DFT results

Within HSE06 on r2SCAN+rVV10 geometries, a free-standing (100) film of 6 cation layers cut from polar orthorhombic (Pca21) HfO2 (polar axis c, with 1 × (O replaced by 2 F) on each face per 25 Å² cell) (remark: not checked against measurements; the bare film is only metastable) is found to have an energy change from the bare film (per O replaced by 2 F, taking up HF and giving off H2O, negative if favorable) of -2.421 eV and a change in ionisation energy from the bare film (from the bulk band edge, mean of both faces) of 0.31 eV.
Within one-shot HSE06 on r2SCAN+rVV10 orbitals and geometries, a free-standing (110) film of 6 cation layers cut from tetragonal (P42/nmc) ZrO2 (indexed on a 3.6 × 3.6 × 5.2 Å cell, with 2 × (O added as a peroxide) on each face per 26 Å² cell) (remark: not checked against measurements; the bare film is only metastable; it may have no barrier to the lower form; only metastable) is found to have an energy change from the bare film (per O added as a peroxide, taking up O2, negative if favorable) of 0.178 eV and a change in ionisation energy from the bare film (from the bulk band edge, mean of both faces) of 0.34 eV.
a substrate-free Hf0.5Zr0.5O2 film 8 cation layers thick, cut parallel to the (100) plane of the tetragonal P42/nmc crystal (indexed with a = 3.6 Å, b = 3.6 Å, c = 5.2 Å, alternating Hf/Zr layers, coverage of 1 NH3 per 37 Å² surface cell on each side) was studied in PBEsol on r2SCAN+rVV10 geometries (remark: not checked against measurements; the bare film is only metastable; it may have no barrier to the lower form; only metastable), where its energy change from the bare film (per NH3 taken up, negative if favorable) equals -1.515 eV.